First-principles data

When ordered MoAs0.5P0.5 in Pmn2_1, No. 31 is calculated with SevenNet-0 (machine-learned potential), the average volume per atom is 16 Å^3/atom. When Al2B2N2AsP in Pmm2, No. 25 is calculated with r2SCAN+rVV10, the calculated band gap is 0.1 eV. We ran HSE06@PBE on a neutral vacant Se site (Vac_Se) (site 3 of 3) in ordered W0.5Mo0.5S0.5Se1.5 in P3m1, No. 156 (supercell of 24 atoms) and found that its calculated widest DOS gap near the Fermi level EF is 0.834 eV and its calculated energy gap between occupied and unoccupied states is 0.834 eV. When the (100) surface of PbSiGe2 in Pmn21 (4.2 Å film) is calculated with DFT (LDA), the IP is 4.6 eV. When ZrHfN in Pmn2_1, No. 31 is calculated with DFT (r2SCAN), the N(E) within ~0.4 eV of EF is 0.414 states/eV per atom. We ran DFT-PBEsol on the (010) surface of SnPdAg2 in P2_1/m, No. 11 (film 9.4 angstroms in thickness) and found that its average nearest-neighbor distance ⟨dNN⟩ is 2.759 angstrom, its vertical distance between the film's topmost and bottommost nuclei is 7.332 angstrom and its shortest interatomic distance is 2.652 angstrom. When ordered Ta0.75Nb0.25 in Fm-3m, No. 225 is calculated with DFT (r2SCAN), the N(E) within ~0.4 eV of EF is 1.282 states/eV per atom. When Hf2S in P63/mmc is calculated with rSCAN (remark: doubtful), the N(E) within ~0.4 eV of EF is 0.385 states/eV per atom.